Simulation summary

According to r2SCAN+rVV10, an Au-on-Zr substitution (8-fold site) in D88 Zr$_5$Si$_3$ (1/20 substitution) has a density of states within about 0.4 eV of the Fermi energy of 0.522 states/eV per atom.
According to GGA-PBEsol, Cd substituting for Al in Hf6PtAl2 [P-62m] (1 in 6) has a density of states within about 0.4 eV of the Fermi energy of 0.910 states/eV per atom.
At the HISS level, a neutral vacancy on the Zr sublattice in tetragonal MgZr$_2$Pd$_9$ [P4/mmm, tetragonal] (24-atom simulation cell) shows a density of states within about 0.4 eV of the Fermi energy of 0.437 states/eV per atom.
According to HSE12, a Zr-on-Nb substitution in cubic Li$_3$LaNb$_4$O$_{12}$ [Im$\bar{3}$, cubic] (1/8 substitution) has a density of states within about 0.4 eV of the Fermi energy of 0.128 states/eV per atom.
According to SG4, hexagonal YPd$_2$Sn [P6$_3$/mmc, hexagonal] has a density of states within about 0.4 eV of the Fermi energy of 0.500 states/eV per atom.
At the GGA-PBEsol level, monoclinic Y$_2$GaTe [C2/c, monoclinic] shows a density of states within about 0.4 eV of the Fermi energy of 0.600 states/eV per atom.
At the GGA-PBEsol level, an Ag-on-Cu substitution in rhombohedral TiNb$_3$Co$_7$Cu [R3m, rhombohedral] (1/4 substitution) shows a density of states within about 0.4 eV of the Fermi energy of 1.372 states/eV per atom.
At the LDA level, tetragonal CaLa$_2$InO [P4/mmm, tetragonal] shows a density of states within about 0.4 eV of the Fermi energy of 0.529 states/eV per atom.
At the HSE level, W2Mo2P5As3 [Cm] shows a density of states within about 0.4 eV of the Fermi energy of 0.139 states/eV per atom.
At the GGA-PBEsol level, BaAgO2 [Cmmm] (remark: doubtful: it relaxed to a cell whose proportions differ from the given one's by over 8%) shows a density of states within about 0.4 eV of the Fermi energy of 0.222 states/eV per atom, an arithmetic mean of the Voigt and Reuss shear moduli of 50.65 GPa, an aggregate Young's modulus Y (VRH) of 129.5 GPa, a Hill-averaged Poisson ratio of 0.278, a longitudinal sound velocity v$_l$ (polycrystalline) of 4.830 km/s and a transverse sound velocity v$_t$ of the polycrystalline aggregate of 2.676 km/s.
According to HSEsol, triclinic Ta$_3$Ti$_2$VC$_6$ [P$\bar{1}$, triclinic] has a density of states within about 0.4 eV of the Fermi energy of 0.268 states/eV per atom.
According to HISS, a Co-on-Si substitution in orthorhombic NiSi [Pmmn, orthorhombic] (dopant: Co, 12.5%) has a density of states within about 0.4 eV of the Fermi energy of 0.150 states/eV per atom, a spin polarization P close to the Fermi level of 7.94 %, a total magnetization of the cell of 1.833 μ_B and a largest on-site spin moment of 1.792 μ_B.
According to GGA-PBEsol, a neutral vacancy on the Au sublattice (site 2 of 3) in monoclinic AuSn$_3$ [C2, monoclinic] (32-atom simulation cell) has a density of states within about 0.4 eV of the Fermi energy of 0.446 states/eV per atom.
At the BEEF-vdW level, tetragonal La$_2$Rh$_4$ZnGe$_3$ [P$\bar{4}$m2, tetragonal] shows a density of states within about 0.4 eV of the Fermi energy of 0.632 states/eV per atom.
According to GGA-PBEsol, Zr3NbN3 [Cmcm] has a density of states within about 0.4 eV of the Fermi energy of 0.458 states/eV per atom.
According to r2SCAN+rVV10, Mn substituting for Pd in PtPdNi6 [P4/mmm] (1 in 4) has a density of states within about 0.4 eV of the Fermi energy of 1.009 states/eV per atom, a spin polarization P close to the Fermi level of -68.62 %, a total magnetization of the cell of 25.34 μ_B and a largest on-site spin moment of 3.712 μ_B.
At the HSE level, a neutral native Si interstitial in tetragonal ZrNbSi$_2$As$_2$ [P4mm, tetragonal] (24-atom simulation cell) shows a density of states within about 0.4 eV of the Fermi energy of 0.254 states/eV per atom.
According to HSE, a Ga-on-Zn substitution in tetragonal ordered SrMg$_{0.8}$Zn$_{0.2}$ [P4/mmm, tetragonal] (1/4 substitution) has a density of states within about 0.4 eV of the Fermi energy of 0.718 states/eV per atom.
At the GGA-PBEsol level, tetragonal AgCu$_3$Zn$_4$ [P4/mmm, tetragonal] shows a density of states within about 0.4 eV of the Fermi energy of 0.253 states/eV per atom.
According to r²SCAN, Pt substituting for Pd in Ti6PdIn [Pm-3] (1 in 4) has a density of states within about 0.4 eV of the Fermi energy of 1.171 states/eV per atom.
According to v2-sregTM, rhombohedral Ta$_4$Mo$_3$ [R3m, rhombohedral] has a density of states within about 0.4 eV of the Fermi energy of 0.841 states/eV per atom.
According to GGA-PBEsol, neutral C at an interstitial site in rhombohedral Mg$_4$Au$_3$Bi [R$\bar{3}$m, rhombohedral] (32-atom simulation cell) has a density of states within about 0.4 eV of the Fermi energy of 0.261 states/eV per atom.
According to MGGAC, a neutral vacancy on the Ba sublattice (4-fold site) in triclinic Ba$_5$Mg$_4$In$_4$ [P$\bar{1}$, triclinic] (26-atom simulation cell) has a density of states within about 0.4 eV of the Fermi energy of 0.721 states/eV per atom.
At the r²SCAN level, a neutral vacancy on the Ni sublattice in orthorhombic TaNbNi [Fmmm, orthorhombic] (36-atom simulation cell) shows a density of states within about 0.4 eV of the Fermi energy of 0.935 states/eV per atom.
According to HSE, monoclinic Ta$_2$Re$_3$W$_2$ [Cm, monoclinic] has a density of states within about 0.4 eV of the Fermi energy of 0.436 states/eV per atom and an E$_{mix}$ (ref. Ta$_2$W$_5$ and Ta$_2$Re$_5$, both C2/m) of -68.53 meV atom⁻¹.
According to optB88-vdW, hexagonal BaPt$_4$In$_6$ [P$\bar{6}$m2, hexagonal] has a density of states within about 0.4 eV of the Fermi energy of 0.360 states/eV per atom.
According to LDA, rhombohedral Mo$_3$AsP$_2$ [R32, rhombohedral] has a density of states within about 0.4 eV of the Fermi energy of 0.449 states/eV per atom.
According to r²SCAN, a Mn-on-Co substitution in tetragonal RhCo$_8$S$_8$ [I4/mmm, tetragonal] (1/16 substitution) (remark: doubtful: the cells may be in different spin or electronic states, so their differences needn't come from the stated change) has a density of states within about 0.4 eV of the Fermi energy of 0.429 states/eV per atom.
According to vdW-DF3-opt1, tetragonal Ti$_2$Rh [I4/mmm, tetragonal] has a density of states within about 0.4 eV of the Fermi energy of 0.634 states/eV per atom.
According to optB86b-vdW, an Al-on-Ni substitution (14-fold site) in hexagonal Ni$_2$Ge [P6$_3$/mmc, hexagonal] (dopant: Al, 8.33%) has a density of states within about 0.4 eV of the Fermi energy of 0.477 states/eV per atom.
According to r²SCAN, an Al-on-Au substitution in tetragonal TiAu$_2$ [I4/mmm, tetragonal] (1/18 substitution) has a density of states within about 0.4 eV of the Fermi energy of 0.579 states/eV per atom, a spin polarization P close to the Fermi level of 47.83 %, a total magnetization of the cell of 6.043 μ_B and a largest on-site spin moment of 0.708 μ_B.
At the r2SCAN+rVV10 level, neutral antisite Pt on the In sublattice (site 2 of 2) in tetragonal Ti$_{12}$PtIn$_3$ [P4/mmm, tetragonal] (32-atom simulation cell) shows a density of states within about 0.4 eV of the Fermi energy of 1.284 states/eV per atom.